the reaction CH2CHCHCH2O* → CH2CHCCH2O* + H* on Ru(10-11) by RPBE//rev-vdW-DF2 (remark: not checked against measurements) => surface reaction energy ΔE, each adsorbate in its own cell -0.41 eV